Simulation summary

At the r2SCAN on r2SCAN+rVV10 geometries level, a C atom (bonded to 2 H, O and C) of intact adsorbed SiMe3(OEt) on dried amorphous SiO2, with strained, exposed Si and 1.4 free OH per nm² (coverage 0.69 per nm²) (remark: one small patch, and a learned potential made the glass; the surface is metastable, as it has a lower form) shows a net Bader charge of the carbon atom in the ground state of 0.36 e, a net Bader charge of the core-ionized carbon atom, core-hole charge included of -0.63 e and a Bader electron gain ΔN of the adsorbate in response to core ionization (overestimates the transferred charge) of 0.10. At the r2SCAN on r2SCAN+rVV10 geometries level, a C atom (in C9H9O3Ru; bonded to 3 C and Ru; one of 2 alike) of the adsorbed product of the step Ru(dmbd)(CO)3 → C9H9O3Ru* + H* (Ru(dmbd)(CO)3 dissociates at a C-H bond of one of the diene's methyls; dmbd = 2,3-dimethylbutadiene) on Ru(0001)-p(2×2)-O (θ = 1/4, hcp sites) (coverage 0.99 per nm²) (remark: the product may have lower forms) shows a net Bader charge of the carbon atom in the ground state of -0.16 e, a net Bader charge of the core-ionized carbon atom, core-hole charge included of -1.20 e, a Bader electron gain ΔN of the adsorbate in response to core ionization (overestimates the transferred charge) of 0.84 and a spread of the C 1s initial-state shifts across like atoms (highest minus lowest) of 0.12 eV.